Computed values

formula & space group & system & theory & remark & result \\
\hline
Ga1 N1 & - & complex formed by a Ga vacancy and B incorporated on the Ga sublattice & r²SCAN & B_Ga–v_Ga can rearrange into a lower defect & lowest energy found at a separation of 4.5 Å relative to the nearest-neighbor pair (charge state -3) 0.33 eV \\
monoclinic HfO$_{2}$ & - & complex formed by In incorporated on the Hf sublattice and F incorporated on the O sublattice & r²SCAN & - & lowest energy found at a separation of 3.57 Å relative to the nearest-neighbor pair (charge state 0) 0.31 eV; lowest energy found at a separation of 3.73 Å relative to the nearest-neighbor pair (charge state 0) 0.36 eV; lowest energy found at a separation of 3.92 Å relative to the nearest-neighbor pair (charge state 0) 0.33 eV; lowest energy found at a separation of 4.28 Å relative to the nearest-neighbor pair (charge state 0) 0.33 eV; lowest energy found at a separation of 4.52 Å relative to the nearest-neighbor pair (charge state 0) 0.33 eV; lowest energy found at a separation of 4.77 Å relative to the nearest-neighbor pair (charge state 0) 0.32 eV \\
Al1 N1 & - & complex formed by Li incorporated on the Al sublattice and C incorporated on the N sublattice & r²SCAN & C_N–Li_Al can rearrange into a lower defect & lowest energy found at a separation of 3.08 Å relative to the nearest-neighbor pair (charge state -3) -0.64 eV; lowest energy found at a separation of 3.64 Å relative to the nearest-neighbor pair (charge state -3) -0.79 eV; lowest energy found at a separation of 4.37 Å relative to the nearest-neighbor pair (charge state -3) -0.85 eV \\
zinc-blende GaAs & F-43m & In on Ga's site next to Si on Ga's site & r²SCAN & - & lowest energy found at a separation of 5.67 Å relative to the nearest-neighbor pair (charge state +1) 0.03 eV \\
monoclinic ZrO$_{2}$ & P2$_{1}$/c, monoclinic & complex formed by Y incorporated on the Zr sublattice and Ca incorporated on the Zr sublattice & r²SCAN & - & lowest energy found at a separation of 4.56 Å relative to the nearest-neighbor pair (charge state -3) -0.09 eV \\
BN & F-43m & Be on B's site next to O on N's site & r²SCAN & - & lowest energy found at a separation of 2.99 Å relative to the nearest-neighbor pair (charge state 0) 0.83 eV \\
4H-SiC & - & complex formed by a Si-on-C antisite and P incorporated on the C sublattice & r²SCAN & - & lowest energy found at a separation of 4.35 Å relative to the nearest-neighbor pair (charge state +1) 0.02 eV; lowest energy found at a separation of 4.36 Å relative to the nearest-neighbor pair (charge state +1) -0.04 eV \\
Si & - & complex formed by In on a lattice site and C on a lattice site & r²SCAN & - & lowest energy found at a separation of 3.85 Å relative to the nearest-neighbor pair (charge state -1) 0.58 eV; lowest energy found at a separation of 4.52 Å relative to the nearest-neighbor pair (charge state -1) 0.75 eV; lowest energy found at a separation of 5.45 Å relative to the nearest-neighbor pair (charge state -1) 0.70 eV \\
Ge & - & complex formed by Sb on a lattice site and P on a lattice site & r²SCAN & - & lowest energy found at a separation of 4.01 Å relative to the nearest-neighbor pair (charge state +2) -0.20 eV; lowest energy found at a separation of 4.71 Å relative to the nearest-neighbor pair (charge state +2) -0.22 eV; lowest energy found at a separation of 5.68 Å relative to the nearest-neighbor pair (charge state +2) -0.26 eV \\